With DFT-r2SCAN, we obtain for a chlorine dopant on an arsenic site in cubic boron arsenide (charge +2) (remark: rough, as an atom is too loosely held to be harmonic) a smallest eigenvalue of the on-site force-constant matrix of Cl of 3.5 eV/Å², a middle eigenvalue of the on-site force-constant matrix of Cl of 4.1 eV/Å² and an on-site force constant of Cl along the stiffest direction of 4.3 eV/Å².